Compound	Symmetry	System	Functional	Remark	Result
Y8GaP3Se4	R-3m	Cl_Se center (site 2 of 2), substitution level 1/8	r²SCAN+D3(BJ)-ATM	-	D(E) averaged from about 0.4 eV below to about 0.4 eV above E_F 0.305 states/eV per atom
Bi3Se4	R-3m	S_Se center (6-fold site), substitution level 1/16	PBEsol+D3(BJ)	-	D(E) averaged from about 0.4 eV below to about 0.4 eV above E_F 0.357 states/eV per atom
AgLaCdF6	P-6	-	GGA-PBEsol	doubtful	orientationally averaged effective hole mass (harmonic average) 8.218 m₀
Ba2SrAl2As4	P-1	neutral Al vacancy, 36-atom cell	HSE	doubtful	total magnetic moment per cell 0.500 Bohr magnetons; maximum local spin moment 0.070 Bohr magnetons
VSi2	I4/mmm	-	HSEsol	-	D(E) averaged from about 0.4 eV below to about 0.4 eV above E_F 0.323 states/eV per atom
LaZr2Ga2	I4/mmm	neutral Ga_Zr center, 25-atom supercell, referenced to the pure elements	MACE-MPA-0 (machine-learned potential)	-	ΔE_f -0.64 eV
MgHgSn2As4	I-4	Ga_Sn center (site 1 of 2), substitution level 1/8	HSE	-	calculated largest gap near E_F 0.488 eV; calculated ε(lowest unoccupied) − ε(highest occupied) 0.000 eV
PdSnS	Pca21	-	GGA-PBEsol	doubtful: the gap is so narrow that the bands may be crossed or inverted	calculated band gap 0.07 eV